DFT results

crystal & symmetry & system & method & remark & result \\
\hline
tetragonal (P42/nmc) HfO2:Y with Y at a cation-site fraction of 12.5% and compensating V_O at an O-site fraction of 3.12% & - & clamped to the polar phase's (001) plane at -2% biaxial strain, in its own lowest orientation, one quasi-random Hf28Y4O62 cell & PBEsol & the same calculation in r2SCAN+rVV10 missed its lab check; the tetragonal cell is distorted, and is tetragonal only on average & energy relative to the polar Pca21 film -13.7 meV per formula unit \\
sublimation Al2(C11H23NO3)2(Me)2(s) → Al2(C11H23NO3)2(Me)2(g) (C11H23NO3 has SMILES COCCN(CC(C)(C)[O-])CC(C)(C)[O-]) & - & molecular crystal, space group P-1, 1 formula unit per primitive cell & r²SCAN-D4//rev-vdW-DF2 & the same calculation in rev-vdW-DF2 missed its lab check on differences between like compounds & static sublimation energy (no vibrations) 172.9 kJ/mol; sublimation enthalpy at 298 K 166.5 kJ/mol; D4 dispersion part of the static sublimation energy 112.9 kJ/mol \\
ordered AlSb0.125As0.875 & F-43m & substitutional phosphorus impurity at the aluminum site, an ordered alloy, on the 16e site with 3 As + 1 Sb neighbours at a mean 2.49 Å & r²SCAN with HSE06 band edges & - & zero phonon line (electron capture at charge +2) 1.01 eV; relaxation energy (electron capture at charge +2) 0.24 eV; mean phonon energy (electron capture at charge +2) 28 meV; lower bound on the Huang Rhys factor (electron capture at charge +2) 8.7; classical barrier to nonradiative capture (electron capture at charge +2) 0.62 eV; emission width at 300 K (electron capture at charge +2) 0.27 eV \\
gallium zinc oxide (amorphous, 1 Ga per 1 Zn) & - & O atom (bonded to 2 Ga and 1 Zn; 3.02 Å from the defect) at an O vacancy holding two H (charge 0; as two H on metals; the missing O was bonded to 2 Ga and 1 Zn; nearest metals Ga at 1.7 Å, Ga at 2.0 Å, Zn at 2.4 Å, Zn at 3.0 Å and Zn at 3.3 Å) & HSE06 on r²SCAN geometries & such values missed their lab check; a learned potential made the glass; the sign means little, as η is near 1 & quadrupole coupling C_Q of ¹⁷O -3.39 MHz \\
CH4 adsorbed on chlorinated α-Al2O3(0001), with 5.1 terminal Cl and 5.1 bridging OH per nm² & - & coverage 0.73 per nm², intact & RPBE-D3//r²SCAN+rVV10 & not checked against measurements & adsorption energy (negative if bound) -0.11 eV \\
rhombohedral (R3m) InGaZnO4 in which 1.56% of the O is replaced by Se ([Se] = 7.7×10²⁰ cm⁻³) & - & crystal with Ga and Zn in separate layers, periodic array of neutral dopants, site beside 1 Ga and 3 Zn, at the undoped r2SCAN lattice, a competing form, moved to the site beside 1 Zn and 3 In, site symmetry 3m & r2SCAN & not checked against measurements & energy relative to the preferred form with site symmetry 3m 0.27 eV; mean nearest-neighbor distance of Se 2.450 Å; shortest nearest-neighbor distance of Se 2.246 Å; longest nearest-neighbor distance of Se 2.518 Å; displacement of Se from the lattice site 0.26 Å \\
V_O–Se complex near the a-SiO2/a-InGaZnO4 interface & - & 1.3 Å into the amorphous InGaZnO4 from interface 1 & HSE06 & one site in one model; a lower structure may be missing; includes a wider rearrangement of the stack; not checked against measurements & binding energy (positive if bound) relative to a free Se atom (charge +2 before and after) 1.49 eV; binding energy (positive if bound) relative to a free Se atom (Fermi level at the CBM of amorphous InGaZnO4) 2.65 eV \\
ordered Hf0.5Zr0.5O2 & Pc & vacancy-yttrium pair (V_O–Y_Hf), polar orthorhombic phase, Hf and Zr in alternate (001) planes, charge 0, spin 1/2, on the O site with 2 Hf and 1 Zr at a mean 2.11 Å, about C1 symmetry, nucleus: O with 2 Zr at 2.08 to 2.19 Å, 1 Hf at 2.10 Å and 1 Y at 3.02 Å, 4.75 Å from the atom with the most spin & DD-PBE0 on HSE06 geometries & - & isotropic ¹⁷O hyperfine coupling a -9.52 MHz; axial ¹⁷O hyperfine coupling b (A∥ = a + 2b) -2.97 MHz; quadrupole coupling eQVzz/h of ¹⁷O -1.28 MHz; net spin on the atom (in its Voronoi cell) 0.039 electrons \\
reaction of aqueous HF2⁻ with Si(SiH3)3-Cl (a cluster model of Si after halogen etching) that breaks the Si-Cl bond & - & 1 further explicit water, etchant at 1 mol/L, associative path & ωB97M-V/SMD//B3LYP-D4 & this method missed its lab check; no saddle was found, so a constrained structure stands in for it; with so few waters the separated reactants lie too high, so the etchant seems too reactive & electronic energy of the second transition state relative to the separated reactants (Si-Cl breaks) -78.0 kJ/mol \\
reaction of the HF2⁻ anion with TaO(OH)2–OTaO(OH)2 (model compound for Ta2O5) that cleaves the Ta–O linkage in water & - & 3 further explicit waters, etchant at 1 mol/L, a path on which the metal first binds the new group & ωB97M-V/SMD//B3LYP-D4 & this method missed its lab check; includes the metal's uptake of water; the metal may hold too few waters; forms with a further bridge, which can be much lower, were left out & Gibbs energy of the reactant complex relative to the separated reactants (25 °C) -75.5 kJ/mol; Gibbs energy of the first transition state relative to the separated reactants (Ta-F forms and H transfer, 25 °C) -52.6 kJ/mol; Gibbs energy of the second transition state relative to the separated reactants (H transfer, 25 °C) -101.7 kJ/mol; Gibbs energy of the second intermediate relative to the separated reactants (with the bond whole and a new group other than water on the metal, 25 °C) -121.8 kJ/mol; Gibbs energy of the third transition state relative to the separated reactants (Ta-F forms, 25 °C) -93.5 kJ/mol \\
defect complex of Al_Ga and F near the interface of amorphous HfO2 on amorphous InGaZnO4 & - & 1.0 Å into the amorphous InGaZnO4 from interface 1 & r2SCAN & one site in one model; not checked against measurements & binding energy (positive if bound) relative to interstitial F 5.0 Å into the amorphous InGaZnO4 (Fermi level at the CBM of amorphous InGaZnO4) -0.27 eV \\
gallium zinc oxide (amorphous, 1 Ga per 2 Zn) & - & Zn atom (bonded to 4 O at 1.90 to 2.02 Å), defect-free, quenched sample 4 & HSE06 on r²SCAN geometries & such values missed their lab check; a learned potential made the glass & quadrupole coupling C_Q of ⁶⁷Zn 28.6 MHz \\
clean β-Ga2O3(010) slab & - & surface Ga atom (bonded to 3 O, and to O of the adsorbate; 0.1 Å below the adsorbate-free surface's top heavy atom; Ga-O 1.76 to 1.87 Å, Ga-adsorbate O 1.94 Å) beside reacted HCOOH (split into CHO2 (on Ga) and H (on O)), coverage 0.73 per nm² & HSE06 ΔSCF on r²SCAN+rVV10 geometries & its lab check passed, but had no case like this; the surface is metastable, as it has a lower form; other products may be lower & core-level Ga 2p3/2 binding-energy shift (relative to the substrate's own line) -0.09 eV \\
Ta(CH3O)4(HCHO) + H2 abstraction channel of the gas-phase H + Ta(CH3O)5 reaction & - & - & ωB97M-V//ωB97X-D3(BJ) & this method missed its lab check on transition metals' reaction enthalpies & reaction enthalpy at 298 K -40.4 kJ/mol; Gibbs energy of reaction at 100 °C and 1 bar -49.3 kJ/mol; Gibbs energy of reaction at 200 °C and 1 bar -51.9 kJ/mol; Gibbs energy of reaction at 300 °C and 1 bar -54.7 kJ/mol; Gibbs energy of reaction at 400 °C and 1 bar -57.5 kJ/mol \\
O_i point defect near the interface of a-Al2O3 on a-InGa3Zn2O8 & - & 0.2 Å into the amorphous InGa3Zn2O8 from interface 1, bonded to 1 O at charge +2, bonded to 2 Ga + 2 Zn at charge -2 & HSE06 & one site in one model; includes a wider rearrangement of the stack; this method missed its lab check & transition level above valence band of amorphous InGa3Zn2O8 (+2/+1) 1.16 eV; transition level below conduction band of amorphous InGa3Zn2O8 (+2/+1) 1.70 eV; transition level above valence band of amorphous Al2O3 (+2/+1) 0.90 eV; transition level below conduction band of amorphous Al2O3 (+2/+1) 4.54 eV \\
β-Si3N4(0001) with 6.0 NH2 and 6.0 NH per nm² & - & loss peak (mostly the scissor of NH2 bonded to Hf and Si) in the infrared difference spectrum (after less before, reacting groups only, field normal to the surface, 20 cm-1 line width) of the step N-Hf(NH2)(NMe2)2* + NH3 → N-Hf(NH2)2(NMe2)* + HNMe2 (earlier: Hf(NMe2)4 binds at N-H and loses NMe2 as HNMe2, then NH3 replaces the grafted group's NMe2 with NH2, releasing HNMe2), 1.5 nm² cell & r²SCAN+rVV10 & such values missed their lab check in r2SCAN+rVV10; the product may have lower forms & harmonic wavenumber 1580 cm-1 \\
amorphous In-Zn oxide (In:Zn = 2:1) & - & In atom (bonded to 5 O; 3.70 Å from the defect) at interstitial H (charge -1; as H on metal; nearest metals In at 1.8 Å, In at 2.0 Å, Zn at 2.9 Å, Zn at 3.1 Å and In at 3.4 Å) & r2SCAN & such values missed their lab check, which had only other elements; a learned potential made the glass; usually not the lowest form at this charge & quadrupole coupling C_Q of ¹¹⁵In -300 MHz; field-gradient asymmetry η 0.68 \\
clean Si(001)-2×1 & - & reaction B2H6(g) → BH3* + BH3* (dissociative adsorption; the two halves go to opposite ends of two neighbouring dimers) at whichever two nearby dimer atoms give the lowest path (bare Si and bare Si), 2.36 nm² cell & transition-state theory on RPBE//r²SCAN+rVV10 & r2SCAN+rVV10 missed its lab check on barriers & log10 of the rate constant of crossing the barrier in s⁻¹ (from an intermediate, 800 °C) 10.1; log10 of the rate constant of crossing the barrier in s⁻¹ (from an intermediate, 1000 °C) 10.6 \\
bixbyite In2O3 & Ia-3 & Si on In's site next to interstitial O, charge +2, C1 symmetry, local vibrational mode: the 3rd highest of 5 & r2SCAN & its lab check passed, but had no case like this & harmonic wavenumber 690 cm-1; harmonic wavenumber (¹⁸O in place of ¹⁶O at the defect's O) 688 cm-1; harmonic wavenumber (³⁰Si in place of ²⁸Si at the defect's Si) 686 cm-1 \\
gas-phase ligand exchange Nb(N(CH3)2)5 + Al(CH3)3 → Nb(N(CH3)2)4(CH3) + Al(N(CH3)2)(CH3)2 & - & - & r²SCAN-D4//ωB97X-D3(BJ) & not checked against measurements & reaction enthalpy at 298 K -8.6 kJ/mol \\
rhodium & Fm-3m & randomly placed Zr atoms on Rh sites, 12.0 per 100 lattice sites & r²SCAN on PBEsol geometries & - & density of states at the Fermi level 1.0 states/(eV atom) \\
OsAl & Pm-3m & free-standing 0.42 nm thick (110) film, 2 atomic layers, 300 K, current along [1-10] & r2SCAN & not checked against measurements & ballistic conductance per width 7.13 G₀/nm; ballistic conductance per cross-sectional area 1.30 ×10¹⁵ S/m²; ratio to the bulk's ballistic conductance per area 0.960; ratio to the bulk's conductivity (at the same constant relaxation time) 0.553 \\
silicon-rich a-SiN:H ([H] = 13 at.%, cell composition Si52N56H16) & - & reaction Si-H + HCl → Si-Cl + H2 of one molecule with one Si-H bond, at one 1.48 Å bond picked as typical, with the attacked Si bonded to 1 H and 3 N, and the leaving H to 1 Si & PBE0-D3(BJ) on r²SCAN+rVV10 geometries & not checked against measurements; the glass is a bond-switching model & energy of the molecule beside the bond before it reacts (relative to the free gas and the empty glass) -0.50 eV \\
ZrO2 in non-crystalline form & - & reaction Zr-O + CH3OH → Zr-OCH3 + H-O of one molecule with one Zr-O bond, at one 2.18 Å bond picked for a low product, with the attacked Zr bonded to 6 O, and the leaving O to 4 Zr at angles of 100°, 103° and 106° to the bond, with the molecule beside it, before it reacts & r²SCAN+rVV10 & a learned potential made the glass; other bonds change too & distance from the attacked Zr to the leaving O 2.15 Å; distance from the attacked Zr to the molecule's O 2.42 Å; distance from the molecule's O to the transferred H 1.02 Å; distance from the leaving O to the transferred H 3.10 Å \\